DFT results

According to MACE-MPA-0 (machine-learned potential), MnFePtNi (space group Pmmm) (under uniaxial strain of -1.5% in the [001] direction) has a volume of 13.1 Å³ per atom.
At the r2SCAN meta-GGA level, a 2D sheet of Ga6TeSe2S3 (uniaxial ε = -1.6% along the shortest lattice translation) shows a mean nearest-neighbour (NN) spacing of 2.409 Å, a vertical distance between the top and bottom atoms of 4.878 Å, a shortest center-to-vertex distance in the Se coordination polyhedron of 2.423 Å, a first-shell Se bond distance (max.) of 2.435 Å and an in-plane lateral strain of 0.432 %.